DFT (PBEsol) run on InGa2As3 (I-4m2, No. 119) finished: min. optical phonon freq. at Γ (imag. as negative) = 54.91 cm^-1, directionally averaged lattice thermal conductivity κL at 300 K = 16.99 W m-1 K-1, basal-plane (⊥ c) lattice thermal conductivity at T = 300 K = 18.28 W m-1 K-1, phonon thermal conductivity along the c-axis at 300 K = 14.40 W m-1 K-1, average κL at 300 K (isotopically pure) = 17.12 W m-1 K-1